Computed values

Compound, Space group, System, Functional, Remark, Result
Co3Cu2Al8, "Cmmm, #65", "substitutional Ir impurity at the Co site (8-fold site), 1 out of 6", r²SCAN, -, ΔE_sub -1.41 eV
Ba2CaUO6 (010), "P21/c, #14", 12.2 Å thick, HSEsol, -, IP 5.66 eV
Ru2SnPb3, Fmm2, -, PBEsol, -, volume 20.8 A^3/atom
IrPt3Sb8, "R-3, #148", "neutral Pt vacancy, relative to the pure elements, supercell of 24 atoms", rMS-RPBEl, doubtful: it includes the strain energy of another functional's geometry, ΔE_f 3.38 eV
LaAuO (101), "P4/nmm, #129", 7.0 Å thick, r²SCAN+D3(BJ)-ATM, -, calculated electronic band gap 1.17 eV
Ag6SnSb, "P4/mmm, #123", "neutral Sb vacancy, 32-atom supercell", r²SCAN, -, average outward movement of the atoms coordinating the defect site -0.068 Å; maximum displacement of a host atom from its unrelaxed position 0.099 Å
AgInSe2, -, "slab model of the (11-20) surface, slab thickness of about 9 Å, indexed in the ordered cell, Se atoms nearest the surface replaced with Te", r²SCAN, -, calculated electronic band gap 1.06 eV
V2O3, "R-3, #148", "substitutional Ti impurity at the vanadium site (site 2 of 3), x_Ti = 6.25%", TM, "doubtful: the cells may be in different spin or electronic states, so their differences needn't come from the stated change", D(E) averaged from about 0.4 eV below to about 0.4 eV above E_F 0.568 states/eV per atom; DOS spin polarization near E_F 38.29 %; net spin magnetisation per cell 14.69 μ_B
RbCaVCl6, "P312, #149", "neutral Ca self-interstitial, relative to the pure elements, supercell of 27 atoms", AM05, doubtful: it includes the strain energy of another functional's geometry, ΔE_f -3.96 eV
Mg6CuZn, "I4/mmm, #139", -, PBEsol, -, D(E) averaged from about 0.2 eV below to about 0.2 eV above E_F 0.375 states/eV per atom; G_H 18.53 GPa; Young's modulus (Voigt–Reuss–Hill average) 49.02 GPa; elastic stiffness c11 84.89 GPa; elastic stiffness c12 15.65 GPa; elastic stiffness c13 42.33 GPa
Ca6VO8, "Fm-3m, #225", "substitutional Y impurity at the Ca site, 1 out of 12", PBEsol, -, DOS spin polarization near E_F 99.49 %; net spin magnetisation per cell 3 μ_B; largest atomic spin magnetic moment 1.171 μ_B
CsKSb3, "Fmmm, #69", "neutral Sb self-interstitial, 30-atom supercell", HSE06, -, calculated HOMO-LUMO gap 0.000 eV